formula, space group, system, method, remark, result
"Ir(111)-(2×2)-O (θ = 1/4, fcc sites)", -, "O atom (bonded to H and C, and to Ir of the surface; donating an H bond to O) of intact adsorbed EtOH, coverage 0.98 × 10¹⁴ cm⁻²", r²SCAN on r²SCAN+rVV10 geometries, -, "Bader charge of O (ground state) -1.15 e; Bader charge of O (with the core hole, counting its charge) -0.77 e; adsorbate's gain of Bader electrons with the core hole (which overstates the charge transfer) 0.33"
amorphous InGaZnO₄ generated with a cooling rate of 3 K/ps, -, "O atom (bonded to 1 In and 2 Ga; 3.71 Å from the defect) at interstitial H (charge -1; as H on metal; nearest metals Zn at 1.8 Å, In at 1.9 Å, Zn at 2.5 Å, In at 3.4 Å and Zn at 3.5 Å)", DFT (r2SCAN), "not checked against measurements; a learned potential made the glass; usually not the lowest form at this charge; includes a lasting rearrangement of the glass; without the cell's charged background, about 0.2 eV higher per unit of positive charge; with the core hole its sign may differ", initial-state O 1s binding-energy shift (relative to its element's mean in the defect-free film) -0.30 eV; initial-state O 1s binding-energy shift (relative to the same atom without the defect) 0.05 eV
SiC, P63mc, "slip by 1/3[1-100] on (0001), 6H polytype, in the glide set, under 3% compressive strain along the plane's normal, counting the work against that constant stress", DFT (r2SCAN), -, slip vector length 1.777 Å
reaction NH₂* + O* → NH* + OH* on the Mo(111) surface, -, -, harmonic transition-state theory on optB88-vdW//rev-vdW-DF2, the same calculation in rev-vdW-DF2 missed its lab check on barriers, "log10 of the forward rate constant in s⁻¹ (200 °C, per site at unit coverages) 5.5; log10 of the forward rate constant in s⁻¹ (300 °C, per site at unit coverages) 6.8; log10 of the forward rate constant in s⁻¹ (400 °C, per site at unit coverages) 7.6; log10 of the backward rate constant in s⁻¹ (300 °C, per site at unit coverages) 9.8"
additional nickel atom in the amorphous Si₃N₄ matrix, -, "charge +1 e, most stable site in each amorphous cell, cell-averaged", DFT (r2SCAN), this method missed its lab check; a learned potential made the glass; the guest binds to a flaw of the glass in some cells, distance from Ni to its nearest atom 1.96 Å
an isolated pair of neutral Ir and Au atoms, -, "lowest electronic state found, relative to the separate atoms", scalar-relativistic CCSD(T), not checked against measurements, interaction energy (0.45 Å apart) 7969.6 eV; interaction energy (1 Å apart) 334.0 eV; interaction energy (1.1 Å apart) 208.0 eV
sphalerite zinc selenide, -, "interstitial H, lowest-energy structure taken separately for each charge", DFT (r2SCAN), not checked against measurements, "lowest principal value of the elastic dipole (positive if it expands the crystal) (charge -1, Fermi level at the valence band top) -0.1 eV; middle principal value of the elastic dipole (positive if it expands the crystal) (charge -1, Fermi level at the valence band top) 1.8 eV; highest principal value of the elastic dipole (positive if it expands the crystal) (charge -1, Fermi level at the valence band top) 2.7 eV"
bare monoclinic HfO2(-111), -, "reaction Hf* + 2 Zn(CH3)2(g) → [2 Zn in Hf's place]* + Hf(CH3)4(g) at a top Hf atom (originally bonded to 6 O), 1.31 nm² cell", RPBE//r²SCAN+rVV10, not checked against measurements, reaction energy of the conversion 5.39 eV
first transition state in the aqueous cleavage of the Si-N bond of Si(OH)3-NHSiH3 (a cluster model of silicon nitride) by OH⁻ with N(CH3)4⁺, -, "3 further explicit waters, etchant at 1 mol/L, its parts already together, associative path; at this point: Si-O forms", B3LYP-D4/C-PCM, -, Si-N distance (bond to the leaving group) 1.714 Å; magnitude of the imaginary frequency 165 cm-1; Si-O distance (forming bond) 2.443 Å; angle between the forming bond and the bond to the leaving group 81 degrees
gaseous CF2=CH⁺, -, "triplet, cation of: 2,2-difluorovinyl radical", r²SCAN-D4//ωB97X-D3(BJ), a ground state's spin is unsure, electronic energy of the singlet relative to the triplet 0.19 eV
CoF₆³⁻ ion in water solution, -, "octahedral, spin multiplicity 1", B3LYP-D4/C-PCM with 12 explicit outer waters, a species may have a lower form, mean bond length from Co to F 1.871 Å; number of hydrogen bonds donated to the outer waters 0.00; number of hydrogen bonds accepted from the outer waters 12
gas-phase reaction Si(CH3)3(OCH3) + cyclo[OSiH2OSiH2OSiH2] → Si(CH3)3(OSiH2OSiH2OSiH2OCH3), -, second reactant: a molecular model of a siloxane ring of three Si; surface modeled: silica, PBE0-D3(BJ)//ωB97X-D3(BJ), not checked against measurements, "activation enthalpy at 298 K (from separated reactants, singlet path) 91.1 kJ/mol"
t-HfO₂:Al (P42/nmc) with 6.25% Al on the cation sublattice and 1.56% charge-compensating V_O on the O sublattice, -, "lattice-matched to the polar phase's (001) plane under +3% biaxial strain, own minimum-energy orientation, cation disorder from a single Hf₃₀Al₂O₆₃ SQS", DFT-LDA, "the same calculation in r2SCAN+rVV10 missed its lab check; the tetragonal cell is distorted, and is tetragonal only on average", "mean static permittivity (at fixed strain) 23.7; static permittivity normal to the film (at fixed strain, with its fourfold axis in the film's plane) 25.5; lowest principal static permittivity (at fixed strain) 17.9; middle principal static permittivity (at fixed strain) 23.5; highest principal static permittivity (at fixed strain) 29.6"
"a rearranged form of amorphous SiO2 with free OH, after adsorbing 2.8 HCl per nm²", -, 1.45 nm² cell, HSE06//r²SCAN+rVV10, "a rebuilt layer, which a real surface needn't reach; one patch of a glass that a learned potential made", shift of the vacuum level from the unmodified surface (against the potential deep in the slab) 0.44 eV
the reaction NH3* → NH2* + H* on Ru(10-15) precovered with 8.9 O per nm², -, 1.35 nm² cell, harmonic transition-state theory on rev-vdW-DF2, "this method missed its lab check on clean surfaces' barriers; the barrier may be too high, as the path starts above the reactants' lowest state; the layer rearranges into a higher form than its reference, and a lower one may exist; the search may have missed a lower arrangement of the layer; any barrier to entering the layer is left out", "log10 of the reaction probability per collision from the gas (300 °C, if the layer doesn't block it) -4.1"
isolated Cr atom on a suspended pristine 1T-HfS₂ monolayer, -, at the transition state for crossing the sheet, r²SCAN+rVV10, the spin state depends on the k-mesh, Hirshfeld moment of Cr 2.56 μB; net spin moment 2 μB